- monoclinic PbHg2O4 [C2/m], temperature: 300: HSE06 hybrid DFT lattice thermal conductivity along the most conductive direction at 300 K from the Boltzmann transport equation with HSE06 8.60 W/m·K, HSE06-BTE average κ_lat at 300 K with no isotope scattering 5.54 W/m·K, fractional four-phonon scattering rate Γ4/Γ_tot of heat-carrying phonons at 300 K from the HSE06 Boltzmann transport equation (BTE) 12.0 %, mean free path above which phonons carry half of the heat at 300 K (Boltzmann transport, HSE06) 26.6 nm, κph(300 K) along a from HSE06 Boltzmann transport calculations 8.58 W/m·K, lattice thermal conductivity κb at 300 K from HSE06 BTE calculations 4.93 W/m·K